Calculated properties

Crystal; Symmetry; Case; Method; Remark; Result
Ca3Ir2Ge4 (calcium iridium germanide); C2/m, monoclinic; (010)-oriented surface, 8.6 Å thick film; HSE06; -; calculated bandgap 0.00 eV
ordered In0.5Ga0.5S0.5Se0.5; C2/m, monoclinic; P dopant on a S site (P(S)), site fraction 1/6; LDA; doubtful: it includes the strain energy of another functional's geometry; substitution energy 1.98 eV